Computed values

BSe, nanosheet, two layers, turned 180°, Se over a hollow by HSE06+D3 -> calculated smallest direct gap 4.010 eV, interlayer binding energy of the bilayer 0.211 J/m2